DFT results

WTi3O8 in No. 71, +2.4% isotropic strain within the (001) plane | PBEsol | spin polarization ratio near the Fermi energy: 19.76 % | maximum atom-resolved spin moment: 0.444 μB
FeIn4 in No. 229 | optB88-vdW | spin polarization ratio near the Fermi energy: 59.91 % | maximum atom-resolved spin moment: 1.971 μB
VPt2S4Te2 in No. 12 | rev-vdW-DF2 (remark: doubtful) | spin polarization ratio near the Fermi energy: 74.11 %
FePdSb in P4/nmm | r2SCAN (remark: doubtful: two programs disagree under PBEsol) | spin polarization ratio near the Fermi energy: -40.79 %
WRe2S4Se2 in P-6m2 | r2SCAN+rVV10 (remark: doubtful) | spin polarization ratio near the Fermi energy: 48.29 % | maximum atom-resolved spin moment: 0.598 μB
FeRu5Si4 in P4/mmm | mBEEF (remark: not the ground state) | spin polarization ratio near the Fermi energy: -4.40 % | maximum atom-resolved spin moment: 3.299 μB
La2CuN3 in No. 71 | r2SCAN (remark: doubtful) | spin polarization ratio near the Fermi energy: -50.63 %
Ru3Co3Ni in No. 107, -4.5% isotropic strain within the (001) plane | HSE06 (remark: doubtful: the cells may be in different spin or electronic states, so their differences needn't come from the stated change) | spin polarization ratio near the Fermi energy: 10.11 %
Ni4Au2Ag3 in No. 12, in the Pd4Au2Ag3 lattice | PBEsol | spin polarization ratio near the Fermi energy: -65.27 % | maximum atom-resolved spin moment: 0.376 μB
Au5Ni4 in No. 12, FM ordering | LDA (remark: doubtful) | spin polarization ratio near the Fermi energy: -27.48 %
LaCuSb2O7Cl in No. 123 | WC | spin polarization ratio near the Fermi energy: -24.77 % | maximum atom-resolved spin moment: 0.513 μB
Fe2AlGe in No. 42, ferromagnetic (001) planes stacked antiferromagnetically | BEEF-vdW (remark: doubtful) | spin polarization ratio near the Fermi energy: -8.95 %
CoNi5Cu4 in No. 123 | MS1 (remark: doubtful) | spin polarization ratio near the Fermi energy: -51.56 %
CsRbIrCl4Br2 in I-4m2, +2.4% biaxial strain in the (001) plane | PBEsol | spin polarization ratio near the Fermi energy: -62.86 % | maximum atom-resolved spin moment: 0.518 μB | strain energy: 1.735 meV/atom | mean biaxial stress (tension positive): 0.377 GPa
Mg4MnPd5 in No. 123 | MS-B86bl (remark: not the ground state) | spin polarization ratio near the Fermi energy: -6.78 % | maximum atom-resolved spin moment: 4.111 μB
Y2TiCoSi2 in No. 115 | r2SCAN | spin polarization ratio near the Fermi energy: -10.05 % | maximum atom-resolved spin moment: 1.343 μB